Computed values

compound	space group	case	theory	remark	electron affinity χ [eV]
ordered Sb2S0.5Te2.5	-	neutral Te monovacancy (site 5 of 5) in a sheet, 20 atoms per supercell	HSE	doubtful	4.4
NaAlPo2	I4/mcm	(101) surface, 10.7 Å film	mBEEF	-	3.7